DFT results

UPt3Rb2Se6 (space group Fmmm) by r²SCAN+rVV10 => distance between the nearest platinum and selenium atoms 2.46 angstrom, distance between the nearest uranium and selenium atoms 2.84 angstrom, distance between the nearest rubidium and selenium atoms 3.34 angstrom